DFT results

| Compound | Symmetry | System | Theory | Remark | Result |
|---|---|---|---|---|---|
| yttrium oxyselenide (Y2O2Se) | P-3m1 | (0001)-plane biaxial strain: +3.6% | r2SCAN | - | a 3.970 angstrom; c 6.635 angstrom; D_calc 5.294 g/cm³; average nearest-neighbor distance 2.375 angstrom; d_min(O–first shell) 2.218 angstrom; maximum first-shell bond length around oxygen 2.356 angstrom |
| Lu5In | P4/mmm | - | HISS | - | electronic density of states near the Fermi level (within about 0.2 eV) 1.055 states/eV per atom |
| PbSi7C2Ge6 | Imm2 | ε_[001] = -0.8%, uniaxial | r2SCAN | - | atomic volume 18.9 Å³ per atom |
| KVBrCl5 | Imm2 | - | PBEsol | doubtful: the gap is so narrow that the bands may be inverted | hole eff. mass (directional harmonic avg.) 2.845 m0 |
| fluorite cadmium fluoride | - | ε_[111] = -0.75%, uniaxial | PBEsol | - | total energy per atom referenced to zero strain 0.154 meV atom⁻¹; uniaxial stress (tension positive) -0.450 GPa |
| FrLiHgS2 | I-4m2 | strained +2.25% in shear between [110] and [001] | HSE06 | - | theoretical minimum vertical band gap 2.061 eV |
| ScAl2N3 | I-4m2 | ε_[100] = -2.25%, uniaxial | GAM | - | atomic volume 11.8 Å³ per atom |
| CdCuOS | P4/nmm | - | HSE06 | doubtful: it relaxed to a cell whose proportions differ from the given one's by over 8% | atomic volume 17.9 Å³ per atom |